Simulation summary

Compound & System & Method & Shortest bond from adsorbate O to surface Ru [Å] & Longest C-H bond length within the adsorbate [Å] & C-O bond length within the adsorbate [Å] & O-H bond length within the adsorbate [Å] \\
\hline
CH$_{3}$OH adsorbed on Ru(0001) already carrying 11.8 O adatoms per square nanometre & supercell area of 1.02 nm² & rev-vdW-DF2 & 2.21 & 1.10 & 1.46 & 0.98 \\